[MACE-MPA-0 (machine-learned potential)] Y2ZrZn (space group P4mm): formation energy = -0.11 eV/atom
[PET-MAD-S 1.6 (machine-learned potential)] NbPt2 (space group Immm, orthorhombic), +1.6% (001) biaxial strain, out-of-plane dimension fixed (remark: without LO-TO splitting): highest zone-center phonon frequency = 172 cm-1